Computed values

cubic ZrPt7 (No. 225), +3% uniaxial strain along [111] by MACE-MPA-0 (machine-learned potential) → mean atomic volume 16.5 Å³/atom
Lu4InGaN2 (P-6m2) by PBEsol → mean atomic volume 18.2 Å³/atom